Calculated properties

r2SCAN+rVV10 predicts that bare Ru(10-10) following chlorine adsorption, 1.1 × 10¹⁴ cm⁻² Cl added (0.92 nm² cell) (remark: from a provisional projection; its electronic state is in doubt; r2SCAN+rVV10's magnetism here may be an artefact) has a mean ICOHP of the intact back bonds to Ru before the modification (surface Ru bonded to 1 Cl of the added atoms) of -1.64 eV and a mean ICOHP of the intact back bonds to Ru after the modification (surface Ru bonded to 1 Cl of the added atoms) of -1.55 eV.